At the r2SCAN level, N at a Σ17(530)[001] STGB of bcc W (most favorable segregation site, 1 solute per 0.88 nm²) shows a d$_{min}$(N-W) at the N solute of 2.02 Å, a Bader charge of the N solute of -1.62 e and a volume of the Voronoi polyhedron around the N solute of 10.4 Å3.